DFT results

- C40 HfSn2: r2SCAN+SOC volume 22.3 Å³ per atom
- nickel (space group P63/mmc, No. 194): PBE net moment 0.64 μB per atom [lab value: Ni (fcc, Fm-3m): saturation moment per atom = 0.604 μB]